Computed values

Compound & Symmetry & Method & Result \\
\hline
InSnSb$_2$ & R$\bar{3}$m, rhombohedral & r2SCAN+rVV10 & unscreened plasma energy of free electrons 7.60 eV; lowest plasmon 14.14 eV; plasmonic quality −ε1/ε2 at 633 nm 0.98; sunlight absorbed by an opaque piece 22 %; daylight through a 10 nm film 12 %; width of hyperbolic range 0.00 eV \\
Zr$_5$Al & P$\bar{6}$2m, hexagonal & r2SCAN & unscreened plasma energy of free electrons 2.56 eV; least unscreened plasma energy over polarisations 2.38 eV; lowest plasmon 16.10 eV; plasmonic quality −ε1/ε2 at 633 nm 0.25; sunlight absorbed by an opaque piece 37 %; daylight through a 10 nm film 19 % \\